Calculated properties

CoPt(101) (P4/mmm) on SrMg₂Bi₂(0001) (P3̄m1) by r²SCAN+rVV10 with HSE06 band edges (remark: this method failed a lab check: a barrier's change between two metals on one substrate) -> p-type barrier height 0.13 eV
Si(100)/a-SiO₂ interface by r²SCAN with hybrid band edges (remark: a learned potential made the glass; this method failed its lab check) -> ΔEv (hole barrier) 5.29 eV, IPE barrier Φe 4.82 eV; vs experimental value: the interface of SiO2 with Si: valence band offset = 4.9 eV (Si's edge is the higher, approximate hole barrier at gate oxide)
Ge(100) covered by RhO₂ by r²SCAN with HSE06 band edges (remark: this method failed its lab check) -> p-type barrier height -0.04 eV
GaN/a-Sc₀.₈B₀.₂O₁.₅ interface by r²SCAN with hybrid band edges (remark: a learned potential made the glass; this method missed its lab check) -> ΔEv (hole barrier) 0.993 eV
P63/mmc Ti2InN(0001) on P-3m1 SrMg2Bi2(0001) by r²SCAN+rVV10 with HSE06 band edges (remark: this method failed a lab check: a barrier's change between two metals on one substrate) -> p-type barrier height 0.60 eV
LiGa(111) (Fd3̄m) on BaMg₂Bi₂(0001) (P3̄m1) by r²SCAN+rVV10 with HSE06 band edges (remark: this method failed a lab check: a barrier's change between two metals on one substrate) -> p-type barrier height 0.24 eV
GaN/a-Sc₀.₉Si₀.₁O₁.₅₅ interface by r²SCAN with hybrid band edges (remark: a learned potential made the glass; this method missed its lab check) -> ΔEv (hole barrier) 0.795 eV
GaN/a-Sc₀.₇Sr₀.₃O₁.₃₅ interface by r²SCAN with hybrid band edges (remark: a learned potential made the glass; this method missed its lab check) -> ΔEv (hole barrier) 0.946 eV
amorphous Sc0.9Ta0.1O1.37N0.15 on monolayer WSe2 by r²SCAN with hybrid band edges (remark: a learned potential made the glass; this method failed its lab check) -> ΔEv (hole barrier) 1.609 eV
WB(112) (I4₁/amd) on LaAsTe(101) (Pnma) by r²SCAN+rVV10 with HSE06 band edges (remark: this method failed a lab check: a barrier's change between two metals on one substrate) -> p-type barrier height 0.32 eV
Ti₃InN(110) (Pm3̄m) on CaMg₂Bi₂(0001) (P3̄m1) by r²SCAN+rVV10 with HSE06 band edges (remark: this method failed a lab check: a barrier's change between two metals on one substrate) -> p-type barrier height 0.17 eV
LaPb₃(110) (Pm3̄m) on GeTe(112̄0) (R3m) by r²SCAN+rVV10 with HSE06 band edges (remark: this method failed a lab check: a barrier's change between two metals on one substrate) -> p-type barrier height 0.19 eV
SiGe(100) covered by Tl by r²SCAN with HSE06 band edges -> p-type barrier height 0.17 eV
GaN/a-Al₀.₅Ca₀.₅O₀.₇₆N₀.₃₃ interface by r²SCAN with hybrid band edges (remark: a learned potential made the glass; this method missed its lab check) -> ΔEv (hole barrier) -0.493 eV
amorphous Sc0.8Ho0.2O1.09N0.27 on monolayer WSe2 by r²SCAN with hybrid band edges (remark: a learned potential made the glass; this method failed its lab check; 4f levels left out) -> ΔEv (hole barrier) 0.317 eV
amorphous Al1O0.6N0.6 on monolayer MoS2 by r²SCAN with hybrid band edges (remark: a learned potential made the glass; this method failed its lab check) -> ΔEv (hole barrier) 1.121 eV